Simulation summary

amorphous Ga-Zn mixed oxide with a molar Ga-to-Zn ratio of 2:1, O atom (bonded to 2 Ga and 1 Zn; 2.88 Å from the defect) at interstitial H (charge -1; as H on metal; nearest metals Zn at 1.7 Å, Zn at 1.7 Å, Ga at 2.5 Å, Ga at 3.1 Å and Ga at 3.3 Å) | r²SCAN (remark: not checked against measurements; a learned potential made the glass; usually not the lowest form at this charge; includes a lasting rearrangement of the glass; without the cell's charged background, about 0.2 eV higher per unit of positive charge; with the core hole its sign may differ) | initial-state O 1s core-level binding energy shift relative to the O average in the defect-free film: 0.46 eV | initial-state oxygen 1s core-electron binding energy minus that of the same atom without the defect: 0.19 eV
amorphous In-Ga-Zn-O (In:Ga:Zn = 1:4:1), O atom (bonded to 1 In and 2 Ga; 2.99 Å from the defect) at an O vacancy (charge 0; the missing O was bonded to 1 Ga and 2 Zn; nearest metals Zn at 1.5 Å, Ga at 1.7 Å, Zn at 1.9 Å, Ga at 3.2 Å and In at 3.6 Å) | r²SCAN (remark: not checked against measurements; a learned potential made the glass; includes a lasting rearrangement of the glass; with the core hole its sign may differ) | initial-state O 1s core-level binding energy shift relative to the O average in the defect-free film: -0.21 eV | initial-state oxygen 1s core-electron binding energy minus that of the same atom without the defect: 0.10 eV
amorphous In-Ga mixed oxide with a molar In-to-Ga ratio of 3:1, O atom (bonded to 2 In and 2 Ga; 2.44 Å from the defect) at an O vacancy holding one H (charge +1; as H on metal; the missing O was bonded to 3 In and 1 Ga; nearest metals Ga at 2.0 Å, In at 2.1 Å, In at 2.2 Å, In at 2.4 Å and In at 3.6 Å) | r²SCAN (remark: not checked against measurements; a learned potential made the glass; without the cell's charged background, about 0.2 eV higher per unit of positive charge; with the core hole its sign may differ) | initial-state O 1s core-level binding energy shift relative to the O average in the defect-free film: 0.20 eV | initial-state oxygen 1s core-electron binding energy minus that of the same atom without the defect: 0.38 eV
amorphous Ga-Zn mixed oxide with a molar Ga-to-Zn ratio of 1:2, O atom (bonded to 1 Ga and 3 Zn; 3.04 Å from the defect) at interstitial H (charge -1; as H on metal; nearest metals Zn at 1.6 Å, Zn at 1.7 Å, Zn at 2.0 Å, Zn at 2.7 Å and Zn at 3.4 Å) | r²SCAN (remark: not checked against measurements; a learned potential made the glass; usually not the lowest form at this charge; without the cell's charged background, about 0.2 eV higher per unit of positive charge; with the core hole its sign may differ) | initial-state O 1s core-level binding energy shift relative to the O average in the defect-free film: 0.31 eV | initial-state oxygen 1s core-electron binding energy minus that of the same atom without the defect: 0.13 eV
amorphous Ga-Zn mixed oxide with a molar Ga-to-Zn ratio of 1:1, O atom (bonded to 2 Ga and 1 Zn; 3.69 Å from the defect) at interstitial H (charge -1; as H on metal; nearest metals Zn at 1.7 Å, Zn at 1.8 Å, Zn at 2.3 Å, Zn at 2.4 Å and Zn at 2.7 Å) | r²SCAN (remark: not checked against measurements; a learned potential made the glass; usually not the lowest form at this charge; includes a lasting rearrangement of the glass; without the cell's charged background, about 0.2 eV higher per unit of positive charge; with the core hole its sign may differ) | initial-state O 1s core-level binding energy shift relative to the O average in the defect-free film: -0.22 eV | initial-state oxygen 1s core-electron binding energy minus that of the same atom without the defect: 0.09 eV
amorphous In-Zn mixed oxide with a molar In-to-Zn ratio of 1:1, O atom (bonded to 1 In and 3 Zn; 1.68 Å from the defect) at interstitial H (charge +1; as a hydroxyl; nearest metals Zn at 2.3 Å, Zn at 2.3 Å, Zn at 2.6 Å, In at 2.6 Å and In at 2.8 Å) | r²SCAN (remark: not checked against measurements; a learned potential made the glass; without the cell's charged background, about 0.2 eV higher per unit of positive charge; with the core hole its sign may differ) | initial-state O 1s core-level binding energy shift relative to the O average in the defect-free film: 0.37 eV | initial-state oxygen 1s core-electron binding energy minus that of the same atom without the defect: 0.24 eV
amorphous In-Ga-Zn-O (In:Ga:Zn = 2:3:1), O atom (bonded to 1 In and 2 Ga; 2.34 Å from the defect) at an O vacancy holding one H (charge -1; as H on metal; the missing O was bonded to 2 In and 2 Ga; nearest metals In at 1.6 Å, In at 2.1 Å, Ga at 2.2 Å, Ga at 2.3 Å and Zn at 3.4 Å) | r²SCAN (remark: not checked against measurements; a learned potential made the glass; metals trap two of the electrons, and in HSE06 such forms are almost never as stable as charge +1; without the cell's charged background, about 0.2 eV higher per unit of positive charge; with the core hole its sign may differ) | initial-state O 1s core-level binding energy shift relative to the O average in the defect-free film: -0.48 eV | initial-state oxygen 1s core-electron binding energy minus that of the same atom without the defect: 0.05 eV
amorphous Ga-Zn mixed oxide with a molar Ga-to-Zn ratio of 5:1, O atom (bonded to 3 Ga; 3.08 Å from the defect) at an O vacancy holding one H (charge -1; as H on metal; the missing O was bonded to 3 Ga; nearest metals Ga at 1.8 Å, Ga at 1.8 Å, Ga at 1.9 Å, Zn at 3.6 Å and Ga at 3.6 Å) | r²SCAN (remark: not checked against measurements; a learned potential made the glass; metals trap two of the electrons; without the cell's charged background, about 0.2 eV higher per unit of positive charge; with the core hole its sign may differ) | initial-state O 1s core-level binding energy shift relative to the O average in the defect-free film: 0.14 eV | initial-state oxygen 1s core-electron binding energy minus that of the same atom without the defect: 0.17 eV